Calculated properties

rhombohedral Mg₂ScWO₆ in R3, R3 order with 75% unlike pairs / WC (remark: doubtful: it includes the strain energy of another functional's geometry) / energy per atom referenced to the R3-ordered phase with 100% unlike pairs 5.175 meV atom⁻¹
rhombohedral FeBi₂PbO₆ in R3, R3 order with 29% unlike pairs / optPBE-vdW (remark: doubtful: it includes the strain energy of another functional's geometry) / energy per atom referenced to the R3-ordered phase with 100% unlike pairs -5.823 meV atom⁻¹
rhombohedral LiSc₂BiO₆ in R3, R3 order with 75% unlike pairs / LDA (remark: doubtful: it includes the strain energy of another functional's geometry) / energy per atom referenced to the R3-ordered phase with 100% unlike pairs -25.30 meV atom⁻¹
rhombohedral K₂ScTlCl₆ in R3, R3 order with 20% unlike pairs / PBE0-1/3 (remark: doubtful: it includes the strain energy of another functional's geometry) / energy per atom referenced to the R3-ordered phase with 100% unlike pairs -1.929 meV atom⁻¹
rhombohedral KYIn₂Cl₆ in R3, R3 order with 40% unlike pairs / PET-MAD-S 1.6 (machine-learned potential) (remark: doubtful: a label or description may not fit the structure that was computed) / energy per atom referenced to the R3-ordered phase with 100% unlike pairs 1.088 meV atom⁻¹
rhombohedral Na₂MgHgF₆ in R3, R3 order with 46% unlike pairs / PET-MAD-S 1.6 (machine-learned potential) / energy per atom referenced to the R3-ordered phase with 100% unlike pairs 8.949 meV atom⁻¹